Calculated properties

Q: What does SevenNet-0 (machine-learned potential) give for BeCd3HgS5 (P1, No. 1)?
A: The Voigt–Reuss–Hill shear modulus is 19.01 GPa, the Hill-averaged Young's modulus is 51.17 GPa, the max. Γ phonon freq. (computed cell) is 471.1 cm⁻¹, the ΔE_mix vs. I-4 BeCd4S5 and I-4 BeHg4S5 is 4.672 meV/atom, the ν (Hill average) is 0.346 and the polycrystalline longitudinal sound velocity is 4.012 km/s.